VSe2 in P-3m1 was studied in PBE+D3(BJ), where its formation energy per atom equals -0.69 eV atom⁻¹.
LiIn in Pm$\bar{3}$m was studied in PET-MAD-S 1.6 (machine-learned potential), where its formation energy per atom equals -0.34 eV atom⁻¹.